With harmonic transition-state theory on rev-vdW-DF2, we obtain for the reaction Mo((CH3)3CN)2(N(CH3)2)2* → Mo((CH3)3CN)2(N(CH3)2)* + N(CH3)2* on Mo(110) precovered with 1.1 (CH3)3CN per nm² (simulation cell of 1.75 nm² in the surface plane) (remark: this method missed its lab check on clean surfaces' barriers; the barrier may be far too high, as the top wasn't joined to the reactant; no saddle, as the path falls straight to the products; may be too fast, as any rise to the separated fragments isn't counted) a common logarithm of the reaction probability per surface collision from the gas phase at 300 °C, layer blocking not included of 0.0.
With harmonic transition-state theory on RPBE//rev-vdW-DF2, we obtain for the reaction RuCp2* → Ru(Cp)* + (Cp)* on Ru(10-15) precovered with 1.8 (Cp) per nm² (simulation cell of 1.69 nm² in the surface plane) (remark: the barrier may be too high, as the path starts above the reactants' lowest state; may be too fast, as any rise to the separated fragments isn't counted) a common logarithm of the reaction probability per surface collision from the gas phase at 300 °C, layer blocking not included of -19.1.